DFT results

## tetragonal molybdenum aluminum germanide (Mo2AlGe3) (P4mm)
r²SCAN, with independent particles results
optical constant k of the film at 365 nm: 3.32
film n at 365 nm: 4.18

## cubic PtGeS (P213)
G₀W₀@r²SCAN results
electron Fermi-surface complexity factor from one-shot GW: 5.4
G0W0 electron effective mass along the lightest direction: 2.10 m_0
maximum eigenvalue of the G0W0 electron effective mass tensor: 2.10 m_0
assured Nv*K* for electrons from one-shot GW: 3.9
assured m*_DOS,e (G₀W₀): 2.80 m_0

## CsRbCdSnTe4 (P-42c)
HSE results
theoretical minimum vertical gap between the valence and conduction bands: 1.56 eV
theoretical Eg (with SOC): 1.28 eV

## tetragonal cerium hafnium oxide (CeHfO4) (P-4m2)
HSE results
theoretical minimum vertical gap between the valence and conduction bands: 3.89 eV
theoretical Eg (with SOC): 3.74 eV
volumetric mass density: 8.81 g/cc
decomposition energy (negative if stable): 88 meV per atom

## Ti4WN5 (I4/m)
r²SCAN results
volume per atom: 9.6 A^3/atom

## tetragonal zinc beryllium sulfide (ZnBeS2) (I-42d), (102) face
r²SCAN results
VBM depth below vacuum: 6.56 eV

## monoclinic potassium sodium lithium silicide (K4Na3LiSi8) (P21/c)
r²SCAN results
shear modulus G: 9 GPa
Young's modulus: 23 GPa

## cubic strontium oxide (SrO) (Fm-3m), temperature: 300, grain: 20
Boltzmann equation in PET-MAD, on a structure that the potential relaxed and DFT didn't results
direction-averaged κL for 20 nm grains at room temperature from the phonon BTE with an MLIP: 4.25 W/mK

## Pb5SeS4 (I4/m), (112) surface
r²SCAN results
surface energy: 0.28 J/m2

## CuO (C2/c)
r²SCAN+U results
bulk modulus B0: 134 GPa

## rhombohedral mercury cadmium telluride (HgCdTe2) (R3m), temperature: 300, bands: hse06, doping: 20
Boltzmann transport at a constant relaxation time (r²SCAN's bands fitted to HSE06's, with spin-orbit coupling) results
maximum p-type power factor at room temperature (τ = 10 fs): 4.9 μW/(cm K²)
(S²σ)_max for hole doping along the highest-PF axis (CRTA, τ = 10 fs, T = 300 K): 5.0 μW/(cm K²)
p-type power factor anisotropy at room temperature (best-axis peak over worst-axis value at the same doping): 1.1

## trigonal magnesium nickel aluminum oxide (Mg2Ni2Al2O9) (P-3c1)
r²SCAN results
formation enthalpy: -2.20 eV per atom

## trigonal SrLu2H4O2 (P-3m1)
r²SCAN results
volume per atom: 12.8 A^3/atom

## rhombohedral cobalt gold oxide (CoAuO2) (R-3m), wavelength: 530, thickness: 600, diameter: 10, bias: 0.5, gap: HSE06, bands: semilocal
a photodiode's simulation (drift-diffusion, with HSE06's gap and AMSET on r²SCAN+U's bands) results
photodiode cut-off frequency: 35.02 GHz
QE at 530 nm: 100 %
efficiency-bandwidth product: 35.02 GHz
photocurrent density at saturation: 3257.3 A/cm²

## monoclinic magnesium mercury cadmium antimonide (Mg3HgCd2Sb12) (C2), temperature: 600, bands: hse06, carriers: holes, doping: 19
strained cells' levels (r²SCAN, without spin-orbit coupling) results
DP constant for holes: 1.1 eV

## CuMgAuGeTe4 (I-4)
HSE06+D3 results
theoretical bandgap energy: 0.83 eV